First-principles data

A freestanding 0.43 nm (001) film of orthorhombic titanium silicide (TiSi2) (Fddd) (a < b < c setting, 2 atomic planes, 300 K, I ∥ [100]) was studied in RPBE on rescaled r²SCAN geometries (remark: not checked against measurements), where its conductance per unit width in the ballistic limit equals 4.75 G₀/nm, its Sharvin conductance per unit area equals 0.855 ×10¹⁵ S/m², its ballistic conductance per area normalized to the bulk value equals 1.29 and its conductivity relative to bulk at the same constant relaxation time equals 0.983.
Within DFT-r2SCAN, a free-standing 1.86 nm thick (111) film of Cu (Fm-3m) (9 atomic layers, 300 K, current along [10-1]) (remark: not checked against measurements) is found to have a ballistic conductance per width G/W at -0.2 eV relative to the Fermi level of 28.0 G₀/nm, a ballistic conductance per width G/W at -0.1 eV relative to the Fermi level of 28.2 G₀/nm, a ballistic conductance per width G/W at +0.1 eV relative to the Fermi level of 28.6 G₀/nm and a ballistic conductance per width G/W at +0.2 eV relative to the Fermi level of 28.9 G₀/nm.
Within DFT-PBEsol, a freestanding 0.9 nm (111) film of cubic Pt (Fm-3m) (thickness 4 ML, temperature 300 K, current direction [10-1]) (remark: not checked against measurements) is found to have a conductance per unit width in the ballistic limit of 22.1 G₀/nm, a Sharvin conductance per unit area of 1.89 ×10¹⁵ S/m², a ballistic conductance per area normalized to the bulk value of 0.884 and a conductivity relative to bulk at the same constant relaxation time of 0.755.
Within DFT-r2SCAN, a freestanding 0.48 nm (111) film of cubic Au (Fm-3m) (thickness 2 ML, temperature 300 K, current direction [10-1]) (remark: not checked against measurements) is found to have a ballistic conductance per width G/W at -0.2 eV relative to the Fermi level of 5.70 G₀/nm, a ballistic conductance per width G/W at -0.1 eV relative to the Fermi level of 5.99 G₀/nm, a ballistic conductance per width G/W at +0.1 eV relative to the Fermi level of 6.16 G₀/nm and a ballistic conductance per width G/W at +0.2 eV relative to the Fermi level of 5.95 G₀/nm.
A freestanding 0.72 nm (0001) film of hexagonal tantalum nitride (TaN) (P-6m2) (thickness 5 atomic layers, two Ta-terminated surfaces, plus an ordered top-side N adlayer, areal density 6.7 at./nm², T = 300 K, I ∥ [1-100]) was studied in RPBE on rescaled r²SCAN geometries (remark: not checked against measurements), where its ballistic conductance per width G/W at -0.2 eV relative to the Fermi level equals 7.44 G₀/nm, its ballistic conductance per width G/W at -0.1 eV relative to the Fermi level equals 7.18 G₀/nm, its ballistic conductance per width G/W at +0.1 eV relative to the Fermi level equals 6.02 G₀/nm and its ballistic conductance per width G/W at +0.2 eV relative to the Fermi level equals 5.75 G₀/nm.
Within RPBE on rescaled r²SCAN geometries, a freestanding 0.91 nm (010) film of orthorhombic titanium silicide (TiSi) (Pnma) (thickness 5 ML, temperature 300 K, current direction [100]) (remark: not checked against measurements; very sensitive to the Fermi level) is found to have a ballistic conductance per width G/W at -0.2 eV relative to the Fermi level of 3.52 G₀/nm, a ballistic conductance per width G/W at -0.1 eV relative to the Fermi level of 2.99 G₀/nm, a ballistic conductance per width G/W at +0.1 eV relative to the Fermi level of 3.30 G₀/nm and a ballistic conductance per width G/W at +0.2 eV relative to the Fermi level of 4.46 G₀/nm.
A freestanding 1.17 nm (110) film of cubic Ta (Im-3m) (slab of 5 atomic layers, ordered N adlayer (6.5 atoms/nm²) on the top surface, 300 K, transport along [001]) was studied in RPBE on rescaled r²SCAN geometries (remark: not checked against measurements), where its conductance per unit width in the ballistic limit equals 20.3 G₀/nm, its Sharvin conductance per unit area equals 1.34 ×10¹⁵ S/m², its ballistic conductance per area normalized to the bulk value equals 0.767, its conductivity relative to bulk at the same constant relaxation time equals 0.607 and its ballistic conductance relative to the clean film along the same crystal direction equals 0.874.
A freestanding 1.15 nm (100) film of cubic zirconium nitride (ZrN) (Fm-3m) (thickness 5 ML, temperature 300 K, current direction [011]) was studied in DFT-r2SCAN (remark: not checked against measurements), where its ballistic conductance per width G/W at -0.2 eV relative to the Fermi level equals 14.4 G₀/nm, its ballistic conductance per width G/W at -0.1 eV relative to the Fermi level equals 14.9 G₀/nm, its ballistic conductance per width G/W at +0.1 eV relative to the Fermi level equals 15.3 G₀/nm and its ballistic conductance per width G/W at +0.2 eV relative to the Fermi level equals 15.1 G₀/nm.
Within PBEsol on rescaled r²SCAN geometries, a freestanding 2.35 nm (110) film of cubic Nb (Im-3m) (thickness 10 ML, temperature 300 K, current direction [001]) (remark: not checked against measurements) is found to have a ballistic conductance per width G/W at -0.2 eV relative to the Fermi level of 57.1 G₀/nm, a ballistic conductance per width G/W at -0.1 eV relative to the Fermi level of 54.8 G₀/nm, a ballistic conductance per width G/W at +0.1 eV relative to the Fermi level of 49.0 G₀/nm and a ballistic conductance per width G/W at +0.2 eV relative to the Fermi level of 45.3 G₀/nm.
A freestanding 1.75 nm (0001) film of hexagonal molybdenum phosphide (MoP) (P-6m2) (thickness 11 atomic layers, two Mo-terminated surfaces, plus an ordered top-side H adlayer, areal density 5.5 at./nm², T = 300 K, I ∥ [11-20]) was studied in RPBE on rescaled r²SCAN geometries (remark: not checked against measurements), where its conductance per unit width in the ballistic limit equals 12.3 G₀/nm, its Sharvin conductance per unit area equals 0.544 ×10¹⁵ S/m², its ballistic conductance per area normalized to the bulk value equals 0.900, its conductivity relative to bulk at the same constant relaxation time equals 0.512 and its ballistic conductance relative to the clean film along the same crystal direction equals 0.912.
A freestanding 2.35 nm (10-10) film of hexagonal Ru (P63/mmc) (conduction along [1-210] at 300 K, 20 layers of atoms, each face ending in Ru and cut 0.78 Å above the layer beneath) was studied in DFT-r2SCAN (remark: not checked against measurements; magnetic here, unlike the bulk, perhaps spuriously; functionals differ widely on its moments), where its conductance per unit width in the ballistic limit equals 37.1 G₀/nm, its Sharvin conductance per unit area equals 1.22 ×10¹⁵ S/m², its ballistic conductance per area normalized to the bulk value equals 0.840, its conductivity relative to bulk at the same constant relaxation time equals 0.694 and its relative contribution of the higher-conductance spin channel to the ballistic conductance equals 50 %.
Within PBEsol on rescaled r²SCAN geometries, a freestanding 2.37 nm (111) film of cubic Ag (Fm-3m) (thickness 10 ML, temperature 300 K, current direction [1-21]) (remark: not checked against measurements) is found to have a ballistic conductance per width G/W at -0.2 eV relative to the Fermi level of 25.3 G₀/nm, a ballistic conductance per width G/W at -0.1 eV relative to the Fermi level of 25.6 G₀/nm, a ballistic conductance per width G/W at +0.1 eV relative to the Fermi level of 26.1 G₀/nm and a ballistic conductance per width G/W at +0.2 eV relative to the Fermi level of 26.5 G₀/nm.